We ran DFT (r2SCAN) on InRuNbSc [P4mm, tetragonal] (-0.8% uniaxial strain along [100]) and found that its volume is 18.6 Å³ per atom.

When Rh2Ta [Cmmm, orthorhombic] is calculated with DFT-PBEsol, the volume is 14.8 Å³ per atom.

When Sn2GePb [I-42d, tetragonal] (+0.75% uniaxial strain along [001]) is calculated with DFT-PBEsol, the volume is 32.8 Å³ per atom.

We ran DFT-PBEsol on TiCaCl6 [R-3, rhombohedral] and found that its volume is 24.5 Å³ per atom.

When ordered In0.5Ga0.5Te [I222, orthorhombic] (at 1 GPa) is calculated with PET-OMat-S (machine-learned potential), the volume is 29.9 Å³ per atom.

We ran DFT-PBEsol on InCu3AuAg [P3m1, trigonal] and found that its volume is 14.7 Å³ per atom.

When PbHgCu2S2Se2 [Fmm2, orthorhombic] is calculated with DFT-PBEsol, the volume is 23.3 Å³ per atom.

We ran DFT-PBEsol on Au2GeSe3 [P31m, trigonal] and found that its volume is 25.5 Å³ per atom.

When P4N6O [Pnnm] is calculated with r2SCAN+D4, the volume is 12.9 Å³ per atom.

We ran PET-OMat-S (machine-learned potential) on RuTi2C [P63/mmc, hexagonal] and found that its volume is 12.8 Å³ per atom.

When In3Zn3Ag2 [R32, rhombohedral] is calculated with DFT-PBEsol, the volume is 18.5 Å³ per atom.

We ran vdW-DF2 on Mg2ZnBN3 [I4/mmm] and found that its volume is 11.2 Å³ per atom.